Calculated properties

Q: What does HSE06 give for near-interfacial V_O in an amorphous HfO$_2$/InGa$_3$Zn$_2$O$_8$ bilayer, both layers amorphous (5.5 Å into the amorphous HfO2 from interface 2, at a site bonded to 4 Hf) (remark: one site in one model; a nearby site is lower; a lower state of another sort isn't counted; a lower structure may be missing; this method missed its lab check)?
A: The effective electron correlation energy, U_eff, of the defect in charge state +1 is 0.57 eV.

Task: estimate the RPBE//r2SCAN+rVV10 result for the reaction SnH4(g) → SnH3* + H* (dissociative adsorption) at neighbouring atoms of two dimers in one row (bare Ge and bare Ge) on clean Si(001)-(2×1) (2.36 nm² cell) (remark: r2SCAN+rVV10 missed its lab check on barriers; a barrierless path may exist; a state with two lone dangling bonds may have a lower, spin-polarized form).
Answer: energy barrier measured from the adsorbed state 0.19 eV, transition state energy with respect to the isolated reactants 0.18 eV and reverse activation energy 1.13 eV

Q: What does HSE06 give for N occupying the oxygen site in amorphous 2:3:1 In-Ga-Zn oxide (at an O site originally bonded to Ga at 1.81 Å, Ga at 1.87 Å, In at 2.25 Å) (remark: a learned potential made the glass; not checked against measurements, and a related check on crystals missed; a single hole may be bound too weakly; one site in one model)?
A: The effective electron–electron correlation energy U is -0.44 eV.

Task: estimate the r2SCAN on r2SCAN+rVV10 geometries result for a surface Ir atom (bonded to 9 Ir, and to Mo of the adsorbate; 0.1 Å above the adsorbate-free surface's top heavy atom; one of 2 alike) beside the adsorbed product of the step MoO2Cl* → MoO2* + Cl* (earlier: MoO2Cl2 dissociates at its bond to Cl) on bare (111)-oriented iridium surface (coverage 0.98 per nm²) (remark: the product may have lower forms).
Answer: Bader atomic charge q(Ir) in the electronic ground state -0.29 e and Bader atomic charge q(Ir) in the core-hole final state, hole charge counted -0.42 e

Q: What does r²SCAN give for (Ga, Y)-codoped w-AlN with Ga on 16.7% and Y on 16.7% of cation sites (stress-free, one quasi-random Al32Ga8Y8N48 cell)?
A: The static relative permittivity ε$_r$ normal to c at constant strain is 9.54 and the static relative permittivity ε$_r$ along c at constant strain is 11.52.

Q: What does LDA give for rutile TiO2 with 1 Sn for Ti in 8 formula units ((101) film clamped to the lattice of SnO2, space group P1, the ideal rutile cell's axes, single domain at 0 K and fixed strain) (remark: the same calculation in r2SCAN+rVV10 missed its lab check; for one orientation of the dopants; the cell is polar, so this may be a frozen ferroelectric's response; undoped rutile TiO2 comes out much too soft)?
A: The average static permittivity ⟨ε$_s$⟩ is 104, the static dielectric constant ε$_s$ normal to the film plane is 107, the static dielectric tensor component ε$_{aa}$ is 90.8, the static dielectric constant along b is 89.7 and the static k value in the c direction is 130.

Q: What does r2SCAN with semicore states give for an O atom (bonded to 2 In and 1 Zn at 1.91 to 2.10 Å) in InGaZnO$_4$ with an amorphous structure (defect-free, quenched sample 1) (remark: such values missed their lab check; a learned potential made the glass)?
A: The ¹⁷O quadrupole coupling constant (C_Q) is 5.49 MHz.

Task: estimate the r²SCAN result for a Fe-for-Ti substitution in cubic SrTiO$_3$.
Answer: number of unpaired electrons in the +1 charge state 3, number of unpaired electrons in the -1 charge state 5, number of unpaired electrons in the -2 charge state 4, on-site magnetic moment of Fe in the +1 charge state, integrated over the PAW sphere 2.54 μB, on-site magnetic moment of Fe in the -1 charge state, integrated over the PAW sphere 4.08 μB and on-site magnetic moment of Fe in the -2 charge state, integrated over the PAW sphere 3.77 μB